Within a model fitted to full electron-phonon transport (PBEsol, on bands fitted to HSE06's, with spin-orbit coupling), YAlCO (space group P6$_3$mc) is found to have a peak directionally averaged thermoelectric power factor for holes, predicted by a model fit to full matrix elements of 10 μW/(cm K²).